Within r2SCAN with semicore states, a Ga atom (bonded to 5 O at 1.84 to 2.04 Å) in non-crystalline Ga-Zn oxide of metal composition Ga:Zn = 5:1 (defect-free, quenched sample 2) (remark: such values missed their lab check; a learned potential made the glass; the sign means little, as η is near 1) is found to have a ⁷¹Ga quadrupole coupling constant (C_Q) of -10.1 MHz.
Within transition-state theory on HSE06-D3(BJ)//r2SCAN+rVV10 (no better than guessing on published processes), the initial uptake of B2H6 with no inhibitor on bare Si(100), with buckled dimers (p(2×2)) versus amorphous Si3N4 with 4.3 NH2 and 4.3 NH per nm² (precursor at 10 Pa) (remark: r2SCAN+rVV10 missed its lab check on sticking probabilities; first steps on ideal surfaces, not a film's selectivity; one patch of a glass that a learned potential made; the limits are for a further step that takes 1 s or no time; the slab has a lower form; this approach missed its lab check on selectivity; uptake on bare Si may be too low) is found to have a lower bound of the common logarithm of the bare Si to Si3N4 uptake-rate ratio at T = 400 °C of -0.7, a lower bound of the common logarithm of the bare Si to Si3N4 uptake-rate ratio at T = 500 °C of -2.2, a lower bound of the common logarithm of the bare Si to Si3N4 uptake-rate ratio at T = 600 °C of -3.4, an upper limit at 400 °C of log10(uptake rate on bare Si / uptake rate on Si3N4) of 8.7, an upper limit at 500 °C of log10(uptake rate on bare Si / uptake rate on Si3N4) of 9.3 and an upper limit at 600 °C of log10(uptake rate on bare Si / uptake rate on Si3N4) of 9.7.